DFT results

[DFT (r2SCAN)] TaMn2Al5 in I4/mmm: Im ε_inter at ħω = 0.5 eV = 41, Im ε_inter at ħω = 0.75 eV = 37, Im ε_inter at ħω = 1 eV = 32, Im ε_inter at ħω = 1.25 eV = 30, Im ε_inter at ħω = 1.5 eV = 28, Im ε_inter at ħω = 2 eV = 24
[r2SCAN+rVV10] YMnInTe3 in P21/m: Vzz at the In nucleus = 1.63 ×10²¹ V/m², ηQ(In) = 0.23, unsigned quadrupole coupling constant (QCC) of In = 30.4 MHz, highest pure quadrupole resonance frequency of indium = 5.04 MHz
[r2SCAN+rVV10 shifted to the HSE06 gap] CuZnBr3 in C2/m: photon energy at which the direct absorption coefficient reaches 1 μm⁻¹ = 3.24 eV, calculated absorption threshold measured from the band-gap energy = 0.31 eV, photon energy at which the direct absorption coefficient reaches 10 μm⁻¹ = 4.87 eV, optical absorption coefficient for vertical transitions at a wavelength of 589 nm = 0.00 per μm, ideal PCE at 0.5 μm absorber thickness (direct transitions only) = 2.4 %
[DFT (r2SCAN)] Ti2VS4 in C2/m: resistivity × MFP, worst axis = 87.4 ×10⁻¹⁶ Ω m²
[DFT (r2SCAN)] Zr4Zn in I4/m: Bader volume averaged over Zr sites = 20.9 Å³, Bader volume averaged over Zn sites = 22.8 Å³
[DFT (r2SCAN)] Zr12In3Sb in Pmmm: average volume per atom = 22.4 Å³/atom
[r2SCAN+U+rVV10] InCrF3 in C2/m: Vzz at the In nucleus = 11.6 ×10²¹ V/m², ηQ(In) = 0.40, unsigned quadrupole coupling constant (QCC) of In = 216 MHz, highest pure quadrupole resonance frequency of indium = 35.5 MHz, Vzz at the Cr nucleus = -6.96 ×10²¹ V/m², ηQ(Cr) = 0.62
[DFT (r2SCAN)] CaMg2F6 in C2/m: B0 = 72 GPa